First-principles data

rhombohedral ordered ReSTe$_{0.75}$Se$_{0.25}$ [R3m], -0.5% biaxial strain in the (0001) plane / HSE / V/N 20 Å³/atom
tetragonal ordered Cs$_{0.5}$Na$_{0.5}$MgAs$_{0.25}$P$_{0.75}$ [I4mm] / GGA-PBEsol / compression modulus 23 GPa
tetragonal intermetallic Ni$_{2}$CuGa [P4/mmm], +2.25% shear strain between [110] and [001] / HSE (remark: doubtful) / Fermi-surface average of v$_{F}$ 5.641 10⁵ m/s
Co2Fe [C2/c], +2.4% uniaxial strain along [010] / vdW-DF2 / total magnetic moment per atom 1.9 μB/atom
tetragonal intermetallic Sc$_{3}$Co$_{2}$Ga [P4/mmm] / r²SCAN / E$_{f}$ -0.5 eV atom⁻¹
orthorhombic intermetallic Fe$_{5}$Co [Cmmm] / v2-sregTM / calculated energy gap 0.0 eV
hexagonal titanium selenide (Ti$_{2}$Se) [P6$_{3}$/mmc] / HISS / density of electronic states g(E) within roughly 0.2 eV on either side of the Fermi level 0.411 states/eV per atom
Mg6IrAg2 [P-3m1] / GGA-PBEsol / density of electronic states g(E) within roughly 0.2 eV on either side of the Fermi level 0.373 states/eV per atom